With RPBE//rev-vdW-DF2, we obtain for HfF/HfSi(210) (Si termination, lattice parameters b < c < a) (remark: the same calculation in rev-vdW-DF2 missed its lab check) a formation energy E_f with respect to solid hafnium and gaseous HF and H2 of -1.15 eV.
With optB88-vdW//rev-vdW-DF2, we obtain for MoF6 on the Mo/Si-terminated (110) surface of tetragonal MoSi2 (remark: the same calculation in rev-vdW-DF2 missed its lab check on binding energies) a harmonic Gibbs free energy of adsorption at 10 Pa and 200 °C of -1.06 eV, a harmonic Gibbs free energy of adsorption at 10 Pa and 300 °C of -0.83 eV and a harmonic Gibbs free energy of adsorption at 10 Pa and 400 °C of -0.60 eV.
Calculations on a germanium–oxygen divacancy (VGe–VO) in rutile GeO2 in P4_2/mnm (charge -1, spin 1/2, about Cs symmetry, nucleus: O with 3 Ge at 1.87 to 1.92 Å, 2.65 Å from the atom with the most spin, mean of 2 alike) with r²SCAN on HSE06 geometries (remark: in a test radical the isotropic part was over 25% off the all-electron value) yield an isotropic hyperfine parameter a for ¹⁷O of -3.61 MHz and an electron–nuclear dipolar coupling constant T for ¹⁷O (A∥ = A_iso + 2T) of -4.59 MHz.
Calculations on a first-layer C_Si antisite with one dangling bond and three C nearest neighbors close to the SiO2 interface on the polar surfaces of 4H-SiC (model 4) (0.9 Å into the 4H-SiC from interface 1, the Si face, (0001), of 4H-SiC against SiO2, total charge 0, reaction: C• + H2O → C-OH + H) with RPBE (remark: one path at one site in one model; not checked against measurements) yield an energy of the initial state with respect to the neutral dangling bond plus free H2O of 0.69 eV, an apparent reaction barrier measured from the isolated neutral dangling bond and gaseous H2O of 2.94 eV and an EFS − E(DB⁰) − E(H2O, gas) of 2.33 eV.
With r²SCAN+rVV10//rev-vdW-DF2, we obtain for the reaction MoCpCl* → Mo(Cp)* + Cl* on Mo(110) (remark: the same calculation in rev-vdW-DF2 missed its lab check) an activation energy (Ea) relative to the adsorbed reactant state of 0.40 eV.
With rev-vdW-DF2//r²SCAN+rVV10, we obtain for H2 adsorbed on a full inhibitor layer of CF3COOH (bound by CF3COOH + NH2* → C2O2F3* + NH3; 3.4 per nm²) on amorphous Si3N4, surface groups: 4.3 NH2/nm² + 4.3 NH/nm² (1.16 nm² cell) (remark: r2SCAN+rVV10 missed its lab check on layers' densities and losses; one patch of a glass that a learned potential made; the slab has a lower form) a molecular adsorption energy (negative if bound) of -0.12 eV.
Calculations on the reaction Ti-O + H2O → Ti-OH + H-O of one molecule with one Ti-O bond in TiSi2O6 (amorphous) (at one 1.79 Å bond picked as typical, with the attacked Ti bonded to 4 O, and the leaving O to 1 Si and 1 Ti at an angle of 165° to the bond) with r²SCAN on r²SCAN+rVV10 geometries (remark: barely checked against measurements; a learned potential made the glass; other bonds change too; probably about 0.2 eV too low, to judge by coupled cluster on molecules; the search is unsure in glasses with a metal; the attacked bond doesn't fully break) yield a barrier to reaction from the molecule's energetically most favourable state beside the bond of 1.28 eV.
With BEEF-vdW on rescaled rev-vdW-DF2 geometries, we obtain for Mo in place of one Ir atom 4.4 Å below the Al/Ir-terminated IrAl(110) surface (remark: the same calculation in rev-vdW-DF2 missed its lab check on pure metals) a Mo-for-Ir substitution energy vs. solid molybdenum and iridium of 2.10 eV.
With PBE0-D3(BJ)/SMD//B3LYP-D4, we obtain for the oxidative attack of H2O2 on the Si–Ge bond of the SiH2(GeH3)–GeH3 cluster model of SiGe in water (3 further explicit waters, etchant at 1 mol/L, an alternative to the lowest path found, one-step oxidation) (remark: this method missed its lab check; ωB97M-V's barriers for Ge and SiGe are far above those from measured etch rates) an effective activation Gibbs energy at 25 °C (maximum rise above the lowest preceding minimum, reactants included) of 120.3 kJ mol⁻¹.
With r²SCAN+rVV10 with HSE06 band edges, we obtain for a Mn interstitial defect (Mn_i) in h-BN (remark: a lower state may be missing; less sure for a partly filled d or f shell; the host's gap may be too narrow) a (1+/0) CTL above the VBM of 3.30 eV, a donor ionization energy (1+/0) of 2.21 eV, an acceptor ionization energy (0/1−) of 5.15 eV and a (0/1−) CTL below the CBM of 0.37 eV.
Calculations on a substitutional chlorine impurity (Cl_O) in amorphous In-Ga-Zn-O of composition In:Ga:Zn = 1:3:2 (charge -1, as a chloride ion, with two electrons trapped near it, with Cl bonded to Ga at 2.24 Å, In at 2.69 Å) with r2SCAN (remark: a learned potential made the glass) yield a maximum harmonic wavenumber ν̃_max of the defect atoms, host held fixed of 307 cm^-1 and a net atomic charge of that Cl from Bader analysis of -0.64 e.
Calculations on gaseous AlHF2 with PBE0-D3(BJ) yield an electric dipole moment of 1.41 D, a HOMO energy level of -10.16 eV, a computed energy gap between the HOMO and LUMO of 9.16 eV, an E_ZPE of 30.7 kJ mol⁻¹ and a S⦵ at 298 K of 265 J/(mol K).